[AM05] ordered InGa₀.₅Al₀.₅O₃ in R3, (101̄0)-plane biaxial strain: +4.5%: calculated band-gap energy = 1.62 eV